{"formula": "the gas-phase reaction Hf(CH3O)(MeCp)2(CH3) + Si(O)(OSiH3)2 → Hf(OSi(OSiH3)2(cyclo[C(CH3)CHCHCHCH]))(CH3O)(MeCp)(CH3)", "case": "second reactant: a molecular model of a silanone, which is an Si=O; surface modeled: silica", "xc": "ωB97X-D3(BJ)", "partial charge on the product's hafnium atom (Hirshfeld scheme) [e]": 0.69, "q(Si) at the reaction center of the product molecule (Hirshfeld) [e]": 0.53}